Computed values

- Mg3Pd2In(110) surface (P4/mmm), 8.7 Å thick: rev-vdW-DF2 (remark: doubtful: it includes the strain energy of another functional's geometry) surface energy 1.05 J m⁻²
- Hg2Zn3Se5(100) surface (Imm2), 4.1 Å thick: DFT (PBEsol) surface energy 0.25 J m⁻²
- AlB2P2As(100) surface (C2), 10.3 Å thick: r2SCAN+SOC (remark: doubtful: it includes the strain energy of another functional's geometry) surface energy 1.29 J m⁻²
- TiV3 (P4/nmm), (001) surface, 12.5 Å film: DFT (PBEsol) surface energy 1.52 J m⁻²
- HfGa2-type TiAl2(001) surface, 6.0 Å thick: MACE-MPA-0 (machine-learned potential) surface energy 1.67 J m⁻²
- Sc2C(10-10) surface (P-3m1), 5.7 Å thick: SevenNet-l3i5 (machine-learned potential) surface energy 1.06 J m⁻²
- YAuBi2(101) surface (P4/nmm), 8.3 Å thick: HSE06 hybrid DFT (remark: doubtful: it includes the strain energy of another functional's geometry) surface energy 0.59 J m⁻²
- Ta3W2Ru (P4/mmm), (110) surface, 4.5 Å film: vdW-DF2 (remark: doubtful: it includes the strain energy of another functional's geometry) surface energy 2.31 J m⁻²